Calculations on Si segregant at the coincidence interface between Cu(111) and β-Si3N4(0001) (site of lowest segregation energy, one solute atom per 0.50 nm², near-coincidence match of 9:1 surface cells, in-plane rotation 0°, misfit accommodated by straining Si3N4 -0.3% and -0.3%) with r2SCAN (remark: an idealized interface, with no sites tried inside the Si3N4) yield a shortest Si–N interatomic distance involving the solute of 1.84 angstrom, a shortest Si–Cu interatomic distance involving the solute of 2.39 angstrom, a minimum Si-Si distance from the solute of 2.49 angstrom, an atoms-in-molecules (AIM) charge of the Si solute atom of 0.74 e and a volume of the Voronoi polyhedron around the Si solute of 11.7 Å³.